First-principles data

At the HSE06 level, Ir at the Zn position in inverse spinel Zn₂SnO₄ (space group P4₁22) (site 4a, first coordination shell 6 × O, average site–O distance 2.13 Å) shows a distance from the Ir atom to its nearest neighbour, O (charge +3) of 1.92 Å, a displacement of the Ir atom from the lattice site (charge +3) of 0.08 Å, a distance from the Ir atom to its nearest neighbour, O (charge +2) of 1.98 Å, a displacement of the Ir atom from the lattice site (charge +2) of 0.10 Å, a distance from the Ir atom to its nearest neighbour, O (charge +1) of 2.06 Å and a displacement of the Ir atom from the lattice site (charge +1) of 0.12 Å. At the r2SCAN level, Ir at the Pb position in Pb₂ZrTiO₆ (space group R3m) (site 3a, first coordination shell 9 × O, average site–O distance 2.77 Å) shows a distance from the Ir atom to its nearest neighbour, O (charge 0) of 1.99 Å, a displacement of the Ir atom from the lattice site (charge 0) of 1.49 Å, a distance from the Ir atom to its nearest neighbour, O (charge -1) of 2.08 Å and a displacement of the Ir atom from the lattice site (charge -1) of 1.60 Å.